compound & space group & system & method & result \\
\hline
Rh2Pd7 & P-31m & (10-10) surface, 16.3 Å film & hybrid DFT (HSE06) & calculated band gap 0.00 eV \\
GeSe2Sn2Te2 & C2/m, No. 12 & - & DFT (r2SCAN) & bulk modulus K 46 GPa \\
rock-salt SnAs & Fm-3m & (110) surface, 12.1 Å film & PET-OMat-S (machine-learned potential) & surface formation energy 0.39 J m⁻² \\
SrTl3 & - & (111)-cut slab, about 8 Å thick, with Ba for the outermost Sr & HSEsol & calculated band gap 0.00 eV \\